DFT results

Calculations on the reaction O-H* + MoO2Cl2 → O-MoO2Cl* + HCl at a full inhibitor layer of (3-aminopropyl)triethoxysilane (bound by APTES + H* → SiC7H18NO2* + C2H6O; 1.4 per nm²) on OH-terminated amorphous SiO2 (4.1 OH nm⁻²) (in-plane cell area 1.45 nm²) with optB88-vdW//r2SCAN+rVV10 (remark: not checked against measurements; one patch of a glass that a learned potential made; the slab has a lower form) yield a ΔEr for forming the adsorbed products from the non-interacting reactants of 0.02 eV.

Calculations on the surface reaction Ir(CH2CHCH2)3* + H* ⟶ Ir(CH2CHCH2)2* + CH3CHCH2* on the Al/Ir-terminated IrAl(110) slab with rev-vdW-DF2 (remark: this method missed its lab check; only an estimate, as no saddle converged) yield an ETS − EIS, with the reactants adsorbed separately as the initial state of 0.94 eV.

With LAK on r2SCAN geometries, we obtain for a Ga atom (neighbours O at 1.86, 1.87 and 1.93 Å; nearest metal Ga at 3.04 Å; 1.7 Å from the defect) with the most spin in its sphere at an O vacancy (charge +1; the missing O was bonded to 1 In and 2 Ga; nearest metals Ga at 1.7 Å, In at 2.1 Å, Ga at 2.6 Å, Ga at 2.6 Å and Ga at 3.4 Å) in amorphous In-Ga-Zn oxide (In:Ga:Zn = 2:3:1) (remark: not checked against measurements; a learned potential made the glass; the isotropic part lacks core polarization; this form is never the stable one in HSE06) an isotropic average Tr(A)/3 of the ⁶⁹Ga hyperfine tensor of 2650 MHz, a ⁶⁹Ga hyperfine tensor principal component with the smallest absolute value of 2573 MHz, a ⁶⁹Ga hyperfine tensor eigenvalue of second-largest magnitude of 2576 MHz and a ⁶⁹Ga HFC tensor principal value of greatest magnitude of 2801 MHz.

Calculations on hydrogen interstitial defect in a-In-Ga-O, In/Ga = 3/1 (realization no. 3 of the 180-atom cell) with r2SCAN + transition-state theory (remark: a learned potential made the glass; not checked against measurements) yield a DH/DD at 100 °C of 2.2, a DH/DD at 200 °C of 1.9, a DH/DD at 300 °C of 1.7 and a DH/DD at 400 °C of 1.5.

With PBEsol + Boltzmann transport, we obtain for L12 Al3Zr (remark: the same calculation in r2SCAN missed its lab check) an EMFP at 295 K (ρλ product / phonon-limited resistivity) of 10.4 nm and an electronic mean free path at 295 K, weighted by contribution to the current of 11.0 nm.

Calculations on the reaction MoHCp(CO)3* → MoH(cyclo[CCHCHCHCH])(CO)3* + H* on Mo(110) with rev-vdW-DF2 (remark: this method missed its lab check; a much lower path may exist; it probably has a faster way to split) yield a forward barrier Ea,fwd, referenced to the adsorbed reactant of 1.72 eV and a transition-state energy relative to the gas-phase reactant of -3.75 eV.

With RPBE, we obtain for Pd at the coincidence interface of Mo(001) with TiN(001) (one solute atom per 0.79 nm², matched at 8:9 surface cells, rotated by 45°, TiN strained by -0.7% and -0.7%) (remark: not checked against measurements; an idealized interface, with no sites tried inside the TiN) a minimum segregation energy over all sites, relative to a substitutional site in bulk Mo (negative if bound) of -2.39 eV.

With optB88-vdW//rev-vdW-DF2, we obtain for the reaction SiBrCl* → SiCl* + Br* on Si-terminated hexagonal MoSi2(10-11) (remark: the same calculation in rev-vdW-DF2 missed its lab check; the surface itself rearranges) a forward barrier Ea,fwd, referenced to the adsorbed reactant of 0.37 eV.

Calculations on W on Ge's site in GeSi3 (P-4m2) (an ordered alloy) with r2SCAN with HSE06 band edges (remark: a charge may not be stable; this method missed its lab check) yield a highest stable charge state of 0.00 e and a lower limit of the stable charge states of -1 e.

With scalar-relativistic r2SCAN, we obtain for the Ag + Lu system (two neutral atoms in free space) (lowest electronic state obtained, classical binary collision, repulsive part of the potential only, lutetium on silver at rest, incident energy in the lab frame) (remark: not checked against measurements) a nuclear stopping cross-section Sn(E) at E = 262 eV of 617 eV Å², a nuclear stopping cross-section Sn(E) at E = 787 eV of 1210 eV Å², a nuclear stopping cross-section Sn(E) at E = 2622 eV of 2390 eV Å² and a nuclear stopping cross-section Sn(E) at E = 7866 eV of 4070 eV Å².

With DD-PBE0 on r2SCAN geometries, we obtain for an Ru atom dissolved interstitially in amorphous Y2Si2O7 (+2 charge state, Fermi level at the middle of the gap, averaged over supercells using the most stable site in each) (remark: not checked against measurements; a learned potential made the glass) a solution energy with a gas-phase Ru atom as reference of -3.14 eV.

With r2SCAN+rVV10//rev-vdW-DF2, we obtain for the dissociation of adsorbed CH2C(O)O into adsorbed CH2CO and O on Pt(111) (remark: the same calculation in rev-vdW-DF2 missed its lab check) a forward barrier Ea,fwd, referenced to the adsorbed reactant of 1.07 eV.

With ωB97X-D3(BJ), we obtain for the gas-phase reaction RuO4 + B(OH)(OSiH3)2 → RuO3(OB(OSiH3)2)(OH) (second reactant: a molecular model of boron's hydroxyl; surface modeled: silica) a ΔS‡(298 K, 1 bar) relative to separated reactants on the singlet surface of -153.4 J/(mol K) and a vibrational zero-point component of Δ‡H on the singlet PES referenced to the separated reactants of -8.7 kJ mol⁻¹.

Calculations on the oxidation of the Ge–Ge bond in the germanium cluster model GeH(GeH3)F–GeH3 by peracetic acid in aqueous solution (3 additional explicit water molecules, 1 M etchant, stepwise oxidation) with ωB97M-V/SMD//B3LYP-D4 (remark: this method missed its lab check) yield a Gibbs free energy of the reactant complex relative to the separated reactants at 25 °C of 25.4 kJ mol⁻¹, a relative Gibbs energy of the intermediate adduct (25 °C, separated reactants taken as zero) of 61.3 kJ mol⁻¹, a Gibbs free energy change from the free reactants to the second transition state (Ge–O bond forms as the Ge–Ge and O–O bonds break) at 25 °C of 123.1 kJ mol⁻¹ and a G_rel of the product complex (25 °C, reference: infinitely separated reactants) of -352.2 kJ mol⁻¹.

Calculations on a 5-layer stack of MoS2 in AbA CaC AbA CaC AcA stacking (sites labeled bottom to top, uppercase for anions and lowercase for cations) with r2SCAN+rVV10 (remark: not checked against measurements) yield a V_2 − V_1 (mean electrostatic potential at each layer's atoms, layers numbered from the bottom) of 61.8 mV, an upward e⁻ transfer (layer 1 → layer 2) of -1.81 ×10¹² cm⁻², a V_3 − V_2 (mean electrostatic potential at each layer's atoms, layers numbered from the bottom) of -54.2 mV, an upward e⁻ transfer (layer 2 → layer 3) of 1.81 ×10¹² cm⁻², a V_4 − V_3 (mean electrostatic potential at each layer's atoms, layers numbered from the bottom) of 54.0 mV and an upward e⁻ transfer (layer 3 → layer 4) of -1.78 ×10¹² cm⁻².

With rev-vdW-DF2, we obtain for 1H-NbS2 monolayer, free-standing, with one top-side S point vacancy and one Sn atom (adsorbed from below) (remark: the same calculation in r2SCAN+rVV10 missed its lab check) a z − z_mid, with z_mid the mid-plane of the sheet of -3.22 Å.

Calculations on the reaction SiH2(g) + CH3* → CH2(SiH3)* (insertion in a surface bond) at a surface C atom on otherwise hydrogen-covered 4H-SiC(000-1) (neighbouring C atom carrying H, lateral cell area 0.98 nm²) with transition-state theory on HSE06-D3(BJ)//r2SCAN+rVV10 (remark: not checked against measurements; a structure isn't fully relaxed) yield a log10 of the number of barrier crossings per second per free site from the gas at 1 Torr, 1100 °C of 1.5, a log10 of the number of barrier crossings per second per free site from the gas at 1 Torr, 1350 °C of 1.8 and a log10 of the number of barrier crossings per second per free site from the gas at 1 Torr, 1600 °C of 2.0.

With RPBE on r2SCAN+rVV10 geometries, we obtain for a shorted capacitor of polar (Pca21) Hf0.5Zr0.5O2 (001) between Pt(110) electrodes (8 cation planes thick, ordered alloy, fcc Pt strained to fit the film, abrupt single-domain model, polarization counted from cubic fluorite, polarized from bottom to top, with one O moved from the film's outermost layer into the electrode at the bottom interface, one per 79 Å², neutral cell) (remark: not checked against measurements; the electrode is strained by up to 5.7%; an electrode reconstructed; the defect is spread over several sites; an unfinished lab check has two electrodes in the wrong order) an energy cost of moving the O atom from the film into the electrode of 2.47 eV.

Calculations on the gas-phase dissociative ionization e⁻ + GaCl3(NCMe) → GaCl2(NCMe) + Cl⁺ + 2 e⁻ (NCMe: acetonitrile) with r2SCAN-D4//ωB97X-D3(BJ) (remark: not checked against measurements) yield a thermochemical onset at 0 K of 17.40 eV.

With DFT-HSE06, we obtain for Ge on N's site in β-Si3N4 (P63/m) (in its lowest form at each charge) (remark: not checked against measurements) a lowest eigenvalue of the elastic dipole tensor in charge state -1, with the Fermi level at the VBM (positive for lattice expansion) of 3.8 eV, an intermediate principal value of the force dipole tensor (elastic dipole, positive for dilation of the crystal) in the -1 charge state, EF at the valence band top of 24.3 eV and a maximum eigenvalue of the elastic dipole tensor Pij for q = -1 and EF = E_VBM (positive = expansive) of 32.1 eV.

With r2SCAN+rVV10, we obtain for polar orthorhombic (space group No. 29) HfO2 co-substituted with La (6.25% of cation sites) and Y (6.25% of cation sites) plus compensating O-site vacancies (3.12% of O sites) (fully relaxed, single Hf28La2Y2O62 SQS) a Q_Bader(La), mean of 2.14 e, a Q_Bader(Hf), mean of 2.72 e, a Q_Bader(Y), mean of 2.25 e and a Q_Bader(O), mean of -1.37 e.

Calculations on a top Ni atom (originally bonded to 5 O) carrying 2 acnac (the surface has 2 H on its O atoms; acnac = 4-iminopent-2-en-2-olate) on clean (100) surface of NiO (1.38 nm² slab cell) with r2SCAN+rVV10 yield a Bader charge of the Ni atom of 1.25 e, a Σq_Bader over the ligands of -1.30 e, a Δz(Ni), outward positive of 2.06 Å, a shortest bond length between the Ni atom and the surface of 1.99 Å and a Nb(Ni–surface), remaining of 1.

Calculations on a surface Al atom (bonded to 6 Al, and to C of the adsorbate; 0.3 Å above the adsorbate-free surface's top heavy atom) beside intact adsorbed acetylacetone (enol) on bare Al(111) (coverage 0.91 per nm²) with r2SCAN+rVV10 yield an Al-Al bond length (min) of 2.78 Å, a d_max(Al–Al) of 2.92 Å and a length of the Al-C bond to the adsorbed species of 2.11 Å.

With ωB97M-V/SMD//B3LYP-D4, we obtain for Ge-Si bond oxidation in an aqueous medium with HO2⁻ as the oxidant (SiGe represented by a GeH2(SiH3)-SiH3 cluster) (6 additional explicit water molecules, 1 M etchant, stepwise oxidation) (remark: this method missed its lab check; ωB97M-V's barriers for Ge and SiGe are far above those from measured etch rates) a gas-phase ΔEel part of the activation Gibbs energy at 25 °C of -76.3 kJ mol⁻¹, a continuum solvation component of the Gibbs free energy barrier at 25 °C of 76.1 kJ mol⁻¹, a zero-point correction to the Gibbs free energy barrier at 25 °C of 4.5 kJ mol⁻¹, a thermal enthalpy contribution to the Gibbs free energy of activation at 25 °C of 3.1 kJ mol⁻¹ and an entropic contribution (−TΔS‡) to the Gibbs free energy of activation at 25 °C of 44.9 kJ mol⁻¹.